First-principles data

Formula & System & Theory & Remark & Ground-state partial charge on Pt from Bader analysis [e] & Bader atomic charge q(Pt) in the core-hole final state, hole charge counted [e] \\
\hline
p(2×2)-O/Pt(111) (0.25 ML, fcc hollow) & surface Pt atom (bonded to 9 Pt, and to C of the adsorbate; 1.1 Å below the adsorbate-free surface's top heavy atom) beside the adsorbed product of the step Ru(dmbd)(CO)3 → Ru(dmbd)(CO)2* + CO* (dmbd = 2,3-dimethylbutadiene), adsorbate coverage of 0.94 per nm² & r²SCAN on r²SCAN+rVV10 geometries & the program warned about the relaxation's electronic state; the product may have lower forms & 0.10 & 0.12 \\